DFT results

HSE06@PBE run on cubic potassium antimonide finished: theoretical band gap = 1.54 eV; vs experimental value: band gap 1.4 eV (cubic, p-type photocathode)